Simulation summary

compound & symmetry & case & method & result \\
\hline
FeB-type titanium monosilicide & No. 62 & +2% strain applied along the [100] axis & DFT-PBE & average volume per atom 15.1 Å³/atom \\
RbNaHI & P4mm & -1% uniaxial strain along [001] & HSE06@PBE & computed band gap 4.24 eV \\
Si2GeSn & No. 115 & biaxially strained by +2.4% in the (001) plane, cell otherwise fixed & DFT-PBE & minimum optical phonon frequency ω_min at the Γ point (imaginary modes negative) 84.98 cm^-1 \\
Sr3LiSbO6 & No. 167 & - & r²SCAN+D3(BJ) & stiffness matrix element C33 191.6 GPa; stiffness matrix element C44 46.19 GPa; Poisson's ratio (Hill) 0.271; polycrystalline longitudinal sound velocity 5.760 km/s; polycrystalline transverse sound velocity 3.227 km/s; Debye temperature from elastic constants 444.9 K \\